DFT results

crystal	theory	energy difference ΔE with respect to the P3121 phase [meV per atom]
rutile (TiO2)	SevenNet-l3i5+D3(BJ) (machine-learned potential)	-123.1